{"compound": "4H-silicon carbide", "system": "gold interstitial, 4H stacking, Q = 0, electron spin 1/2, roughly C1 defect geometry", "method": "r2SCAN on HSE06 geometries", "remark": "this charge is never the stable one", "net spin on all the Au atoms [electrons]": 0.01, "net spin on all the C atoms [electrons]": 0.39, "net spin on all the Si atoms [electrons]": 0.60}
{"compound": "silicon-I", "system": "complex formed by a substitutional gold dopant and a vanadium interstitial, q = +1, S = 1/2, approximately C_2v symmetry", "method": "r2SCAN on HSE06 geometries", "remark": "the ground state is unsure; may be spin-contaminated", "net spin on all the Au atoms [electrons]": -0.24, "net spin on all the Si atoms [electrons]": -0.71, "net spin on all the V atoms [electrons]": 1.95}